Computed values

formula  symmetry  functional  remark  result
Sn3N2 (tin(II) nitride)  P-3m1, no. 164  r²SCAN+rVV10  -  theoretical density 7.07 g/cm3; cohesive energy 3.59 eV/atom; Fermi-level density of states 0.245 per eV per atom
chalcopyrite MgSiAs2  I-42d  r2SCAN meta-GGA  -  average volume per atom 23 A^3/atom
ZrNH  F-43m, no. 216  r2SCAN meta-GGA  -  shear modulus μ 109 GPa; E 278 GPa
Na4Ga2S5  P2_1/c, no. 14  HSE06 hybrid DFT  -  calculated smallest direct band-gap energy Eg,dir 3.65 eV; calculated band gap including spin-orbit coupling 3.64 eV; theoretical density 2.65 g/cm3; formation energy ΔEcp relative to the most competing phases -7 meV atom⁻¹
Mn5O8  R-3, no. 148  HSE06 hybrid DFT  -  heat of formation -1.8 eV/atom
MnTlAs  P4/nmm, no. 129  r2SCAN meta-GGA  -  average volume per atom 25 A^3/atom
Fe2CuGe  P4/mmm  r2SCAN meta-GGA  the magnetic order is undecided  net magnetization 1.3 Bohr magnetons per atom
LaNbS4  P2/c, no. 13  r²SCAN+rVV10  -  net magnetization 0.0 Bohr magnetons per atom